crystal & system & theory & remark & result \\
\hline
Si(111) covered by 1 ML H (one per top Si atom) & etch step (*Si)SiCl3 + HCl(g) → *SiH + SiCl4(g) (HCl breaking the last Si-Si back bond; once the site has reacted with 2 HCl), lateral cell area of 1.15 nm² & r²SCAN+rVV10 & other bonds change too; the product probably lies well above its usual form & zero-point correction to the reaction energy (from the separated reactants to the separated products) 0.06 eV \\
H-terminated Si(001)-(2×1) & reaction SiHSiH3(g) + H* → SiH2(SiH3)* (insertion in a surface bond) at a surface Ge atom next to Ge, 2.36 nm² slab cell & r²SCAN+rVV10 & a structure isn't fully relaxed & zero-point correction to the reaction energy (from the separated reactants to the product) 0.12 eV \\